Simulation summary

With PET-MAD-S 1.6 (machine-learned potential), we obtain for CsKHgF6 (P3m1) (on the lattice of CsRbHgF6) a frequency of the lowest Γ-point optical mode (negative values denote imaginary frequencies) of 36.82 1/cm. With DFT-r2SCAN, we obtain for Cu4ZrTe4 (I-42m) (on the lattice of Cu4TiTe4) a frequency of the lowest Γ-point optical mode (negative values denote imaginary frequencies) of 60.95 1/cm.